Calculated properties

Task: estimate the r2SCAN+rVV10 result for a self-supporting (001)-cut sheet of tetragonal anatase (I41/amd) TiO2 made up of 6 layers of cations (2×2 cell, with 3 × (O replaced by NH) on each face per 57 Å² cell) (remark: not checked against measurements).
Answer: mean bond length of N bound to 3 cations (inside the film) 1.88 Å and mean Bader charge of N bound to 3 cations (inside the film) -1.32 e

Q: What does r2SCAN-D4//ωB97X-D3(BJ) give for dissociative ionization of gaseous SeO2(OH)2 by electron impact to give SeO2(OH) + OH⁺ + 2 e⁻ (remark: not checked against measurements)?
A: The thermochemical threshold at 0 K is 15.56 eV.

Task: estimate the PBEsol on r2SCAN+rVV10 geometries result for a shorted capacitor of polar (Pca21) Hf0.5Zr0.5O2 (001) between Mo(110) electrodes (8 cation planes thick, ordered alloy, bcc Mo strained to fit the film, abrupt single-domain model, polarization counted from cubic fluorite, with 1 O removed for each outermost cation at its top interface, polarized away from the top interface) (remark: not checked against measurements).
Answer: shift in the top-electrode electron injection barrier, referenced to the stoichiometric interface -0.22 eV

Task: estimate the HSE06//r2SCAN+rVV10 result for the removal of one surface atom as SiF3(g) on Si(110), with one H on each top Si atom, after adsorbing 4.8 HF per nm² (1.25 nm² cell) (remark: not checked against measurements; a rebuilt layer, which a real surface needn't reach; an upper bound).
Answer: removal energy at the easiest site found, with any ligands taken from the surface 2.76 eV

Task: estimate the transition-state theory on rev-vdW-DF2//r2SCAN+rVV10 result for the reaction HfCp2Me2 → Hf(C5H5)2Me* + Me* (HfCp2Me2 = bis(cyclopentadienyl)dimethylhafnium) at a full inhibitor layer of aniline (bound by aniline → C6H6N* + ½ H2; 2.0 per nm²) on bare W(110) (1.48 nm² cell, gas at 10 Pa) (remark: not checked against measurements; from a constrained structure, not a true saddle; with estimated vibrations).
Answer: log10 k_fwd (k_fwd in s⁻¹, adsorbed reactant) at 250 °C -3.7

Task: estimate the transition-state theory on rev-vdW-DF2//r2SCAN+rVV10 result for tricarbonyl(2,3-dimethylbutadiene)ruthenium adsorbed on clean cobalt (0001) surface (0.84 nm² cell) (remark: this method missed its lab check on desorption).
Answer: Arrhenius Ea for molecular desorption at 250 °C 2.53 eV, decadic logarithm of the molecular desorption rate constant in s⁻¹ at 150 °C -10.1, decadic logarithm of the molecular desorption rate constant in s⁻¹ at 250 °C -4.3, decadic logarithm of the molecular desorption rate constant in s⁻¹ at 350 °C -0.4 and decadic logarithm of the molecular desorption rate constant in s⁻¹ at 450 °C 2.4

Q: What does GGA-PBEsol give for CsCl-type CaTl (r2SCAN structure)?
A: The ballistic conductance per unit area across the (001) plane is 0.534 ×10¹⁵ S/m², the ballistic conductance per unit area across the (110) plane is 0.650 ×10¹⁵ S/m² and the ballistic conductance per unit area across the (111) plane is 0.716 ×10¹⁵ S/m².

Q: What does rev-vdW-DF2 give for one Ru atom replacing one Si atom 1.9 Å under the Si-terminated (10-12) face of NbSi2 (remark: this method missed its lab check on pure metals)?
A: The ΔE_sub (Ru from Ru(s), Si to Si(s)) is 1.30 eV and the segregation energy E_seg with respect to the same type of site at a depth of 4.1 Å (negative if this site is favoured) is -0.57 eV.

Task: estimate the r2SCAN+rVV10 result for single Ti atom on free-standing ML 1H-MoSe2 with a pair of nearest-neighbour vacant Se columns (where it lands).
Answer: net atomic charge of Ti from Bader analysis 1.23 e, local magnetic moment on the Ti atom from Hirshfeld partitioning 0.00 μ_B, total spin moment M_tot 0 μ_B, d_min(Ti–Se) 2.51 angstrom and d_min(Ti–Mo) 2.54 angstrom

Task: estimate the ωB97M(2)//PBE0-D3(BJ) result for the gas-phase reaction GaMe2(OMe) → GaHMe2 + HCHO (remark: not checked against measurements).
Answer: reaction enthalpy change, ΔH_rxn (298 K) 156.1 kJ/mol

Q: What does HSE give for interstitial O in rutile SnO2 (P42/mnm) (charge +1, spin 1/2, about C1 symmetry, nucleus: Sn with 6 O at 1.96 to 2.10 Å, 2.09 Å from the atom with the most spin)?
A: The local spin population from Voronoi analysis is 0.000 electrons, the s-orbital spin population in the atom's PAW sphere is -0.001 electrons, the p-projected spin magnetization within the atom's PAW sphere is -0.001 electrons, the atomic d spin population ρd (PAW sphere) is 0.002 electrons and the f-electron spin density integrated over the atomic PAW sphere is 0.001 electrons.

Q: What does PBEsol ΔSCF on r2SCAN+rVV10 geometries give for a surface Al atom (bonded to 6 Ni and 2 Al, and to C of the adsorbate; 0.2 Å above the adsorbate-free surface's top heavy atom) beside intact adsorbed CF3 on clean (110) surface of NiAl (coverage 1.08 per nm²) (remark: its lab check passed, but had no case like this; at best metastable, as a reacted form is lower)?
A: The Al 2p3/2 BE shift from the substrate signal is -0.14 eV.